DFT results

Calculations on the reaction Ru(tmm)(CO)3 → Ru(CO)3* + tmm* (Ru(tmm)(CO)3 = tricarbonyl(trimethylenemethane)ruthenium) at a full inhibitor layer of 2,2,6,6-tetramethyl-3,5-heptanedione (enol) (bound by Hthd → C11H19O2* + ½ H2; 1.3 per nm²) on bare copper(111) (at a gas pressure of 10 Pa, in a 1.48 nm² simulation cell) with transition-state theory on optB88-vdW//r2SCAN+rVV10 (remark: not checked against measurements; a higher saddle may lie on the way; from a constrained structure, not a true saddle; the inhibitors move aside, over an unknown barrier; the top may be a constrained point on the way into the layer; with estimated vibrations) yield an E_a(from adsorbed state, 250 °C) in the Arrhenius rate law of 0.57 eV, a lg(k/s⁻¹) for the reaction starting from the adsorbed state, 250 °C of 7.6, a base-10 logarithm of the reverse rate coefficient in s⁻¹ at 250 °C of 1.9 and a log10 of the one-way (forward) rate per site in s⁻¹ at 250 °C, with no reverse reaction of -3.5.

With transition-state theory on HSE06-D3(BJ)//r2SCAN+rVV10, we obtain for the reaction HfCl4 → HfCl3* + Cl* on amorphous HfO2 with 6.7 F per nm² (1.19 nm² cell, gas at 10 Pa) (remark: r2SCAN+rVV10 missed its lab check on sticking probabilities; a lower path may exist; an unconfirmed saddle; includes a rearrangement of the surface; one patch of a glass that a learned potential made; the saddle may be that of another motion; the slab has a lower form; with estimated vibrations) an E_a(from adsorbed state, 250 °C) in the Arrhenius rate law of 0.56 eV, a lg(k/s⁻¹) for the reaction starting from the adsorbed state, 250 °C of 7.4 and a log10 of the one-way (forward) rate per site in s⁻¹ at 250 °C, with no reverse reaction of 4.1.

With transition-state theory on optB88-vdW//r2SCAN+rVV10, we obtain for the reaction Hf(NMe2)4 → C8H23HfN4* + H* (by C-H scission; Hf(NMe2)4 = tetrakis(dimethylamido)hafnium) at a full inhibitor layer of diethyl disulfide (bound by Et2S2 → 2 C2H5S*; 2.5 per nm²), less one molecule per cell, on bare ruthenium(0001) (at a gas pressure of 10 Pa, in a 1.57 nm² simulation cell) (remark: not checked against measurements; an unconfirmed saddle; with estimated vibrations) an E_a(from adsorbed state, 250 °C) in the Arrhenius rate law of 0.60 eV, a lg(k/s⁻¹) for the reaction starting from the adsorbed state, 250 °C of 7.3 and a log10 of the reactive sticking probability at 250 °C of -4.4.

With transition-state theory on ωB97M-V//r2SCAN+rVV10, we obtain for the reaction N-H* + Ru(EtCp)2 → N-Ru(EtCp)* + EtCpH (Ru(EtCp)2 = bis(ethylcyclopentadienyl)ruthenium) on Si3N4 (amorphous, 4.3 F and 4.3 NH per nm² of surface) (at a gas pressure of 10 Pa, in a 1.16 nm² simulation cell) (remark: r2SCAN+rVV10 missed its lab check on sticking probabilities; crowded by its periodic images; its edge-sharing tetrahedra may be unusually reactive; one patch of a glass that a learned potential made; the slab has a lower form) an E_a(from adsorbed state, 250 °C) in the Arrhenius rate law of 2.77 eV, a lg(k/s⁻¹) for the reaction starting from the adsorbed state, 250 °C of -13.8 and a log10 of the one-way (forward) rate per site in s⁻¹ at 250 °C, with no reverse reaction of -18.6.

Calculations on the reaction O-H* + Ru(tmm)(CO)3 → O-Ru(CO)3(tmm·H)* (Ru(tmm)(CO)3 = tricarbonyl(trimethylenemethane)ruthenium) at a full inhibitor layer of (dimethylamino)trimethylsilane (bound by SiMe3(NMe2) → SiC3H9* + C2H6N*; 0.7 per nm²) on SiO2 (amorphous, dried, strained exposed Si, 1.4 free OH/nm²) (at a gas pressure of 10 Pa, in a 1.45 nm² simulation cell) with transition-state theory on ωB97M-V//r2SCAN+rVV10 (remark: not checked against measurements; one patch of a glass that a learned potential made; the slab has a lower form; with estimated vibrations) yield an E_a(from adsorbed state, 250 °C) in the Arrhenius rate law of 1.35 eV, a lg(k/s⁻¹) for the reaction starting from the adsorbed state, 250 °C of -0.4, a base-10 logarithm of the reverse rate coefficient in s⁻¹ at 250 °C of -0.6 and a log10 of the one-way (forward) rate per site in s⁻¹ at 250 °C, with no reverse reaction of -7.1.

With transition-state theory on rev-vdW-DF2//r2SCAN+rVV10, we obtain for the reaction Hf(MeCp)2Me2 → C14H19Hf* + H* (by C-H scission; Hf(MeCp)2Me2 = dimethylbis(methylcyclopentadienyl)hafnium) at a full inhibitor layer of acetylacetone (enol) (bound by Hacac → C5H7O2* + ½ H2; 2.7 per nm²), less one molecule per cell, on bare tungsten(110) (at a gas pressure of 10 Pa, in a 1.48 nm² simulation cell) (remark: not checked against measurements; with estimated vibrations) an E_a(from adsorbed state, 250 °C) in the Arrhenius rate law of 0.85 eV, a lg(k/s⁻¹) for the reaction starting from the adsorbed state, 250 °C of 4.9, a base-10 logarithm of the reverse rate coefficient in s⁻¹ at 250 °C of 3.2 and a log10 of the reactive sticking probability at 250 °C of -0.6.

Calculations on the reaction C4H9S* + H2O → BuSH + OH* at a full inhibitor layer of butanethiol (bound by BuSH + OH* → C4H9S* + H2O; 5.7 per nm²) on wurtzite-type CoO(0001) surface with a bridging OH coverage of 5.7 nm⁻² (model of the native oxide of Co) (at a gas pressure of 10 Pa, in a 1.40 nm² simulation cell) with transition-state theory on r2SCAN+rVV10 (remark: this method missed its lab check on layers' densities and losses; includes a rearrangement of the surface; may be too slow, as its settled product isn't used) yield an E_a(from adsorbed state, 250 °C) in the Arrhenius rate law of 0.21 eV, a log10 of the pre-exponential factor for the reaction from the adsorbed state in s⁻¹ at 250 °C of 12.9 and a lg(k/s⁻¹) for the reaction starting from the adsorbed state, 250 °C of 10.9.

With transition-state theory on HSE06-D3(BJ)//r2SCAN+rVV10, we obtain for the reaction Mo(CO)6 → Mo(CO)5* + CO on Si(100)-(2×1) surface with one NH2 and one H per dimer and all NH2 groups aligned on one side of the row (at a gas pressure of 10 Pa, in a 1.18 nm² simulation cell) (remark: r2SCAN+rVV10 missed its lab check on sticking probabilities) an E_a(from adsorbed state, 250 °C) in the Arrhenius rate law of 1.39 eV, a lg(k/s⁻¹) for the reaction starting from the adsorbed state, 250 °C of -0.4, a base-10 logarithm of the reverse rate coefficient in s⁻¹ at 250 °C of 4.2 and a log10 of the reactive sticking probability at 250 °C of -12.7.

Calculations on the reaction Cu(dmap)2 → Cu(dmap)* + dmap* (Cu(dmap)2 = bis(1-dimethylamino-2-propoxo)copper) at a full inhibitor layer of aniline (bound by aniline → C6H6N* + ½ H2; 4.5 per nm²) on pristine TiN(100) (at a gas pressure of 10 Pa, in a 1.78 nm² simulation cell) with transition-state theory on r2SCAN+rVV10 (remark: not checked against measurements; a surface atom is drawn up, over an unknown barrier; from a constrained structure, not a true saddle; its electronic state is in doubt; with estimated vibrations) yield an E_a(from adsorbed state, 250 °C) in the Arrhenius rate law of 4.62 eV and a lg(k/s⁻¹) for the reaction starting from the adsorbed state, 250 °C of -32.1.

With transition-state theory on rev-vdW-DF2//r2SCAN+rVV10, we obtain for the reaction CoCp(CO)2 → Co(C5H5)(CO)* + CO* (CoCp(CO)2 = dicarbonyl(cyclopentadienyl)cobalt) at a full inhibitor layer of acetylacetone (enol) (bound by Hacac → C5H7O2* + ½ H2; 2.7 per nm²), less one molecule per cell, on bare cobalt(0001) (at a gas pressure of 10 Pa, in a 1.47 nm² simulation cell) (remark: not checked against measurements; from a constrained structure, not a true saddle; with estimated vibrations) an E_a(from adsorbed state, 250 °C) in the Arrhenius rate law of 0.41 eV, a lg(k/s⁻¹) for the reaction starting from the adsorbed state, 250 °C of 9.1 and a log10 of the one-way (forward) rate per site in s⁻¹ at 250 °C, with no reverse reaction of 4.2.

With transition-state theory on r2SCAN+rVV10, we obtain for the reaction [C4H9S]* + Ru(EtCp)2 → EtCp* + [C4H9S]Ru(EtCp) (Ru(EtCp)2 = bis(ethylcyclopentadienyl)ruthenium) at a full inhibitor layer of butanethiol (bound by BuSH → C4H9S* + H*; 2.5 per nm²) on pristine TiC(100) (at a gas pressure of 10 Pa, in a 1.21 nm² simulation cell) (remark: not checked against measurements; from a constrained structure, not a true saddle; with estimated vibrations) an E_a(from adsorbed state, 250 °C) in the Arrhenius rate law of 3.36 eV, a log10 of the pre-exponential factor for the reaction from the adsorbed state in s⁻¹ at 250 °C of 13.1, a lg(k/s⁻¹) for the reaction starting from the adsorbed state, 250 °C of -19.3 and a log10 of the reactive sticking probability at 250 °C of -28.7.

With transition-state theory on ωB97M-V//r2SCAN+rVV10, we obtain for the reaction O-H* + Hf(NMe2)4 → O-Hf(NMe2)3* + HNMe2 (Hf(NMe2)4 = tetrakis(dimethylamido)hafnium) at a full inhibitor layer of (dimethylamino)trimethylsilane (bound by SiMe3(NMe2) + H* → SiC3H9* + C2H7N; 3.3 per nm²), less one molecule per cell, on Si0.5Ge0.5(100), with OH on each dimer's Si and H on its Ge, on alternate sides of the row (1.22 nm² cell, gas at 10 Pa) (remark: not checked against measurements; from a constrained structure, not a true saddle; one random arrangement of the alloy; with estimated vibrations) an E_a(from adsorbed state, 250 °C) in the Arrhenius rate law of 0.27 eV, a lg(k/s⁻¹) for the reaction starting from the adsorbed state, 250 °C of 6.2, a base-10 logarithm of the reverse rate coefficient in s⁻¹ at 250 °C of 3.5 and a log10 of the reactive sticking probability at 250 °C of -4.7.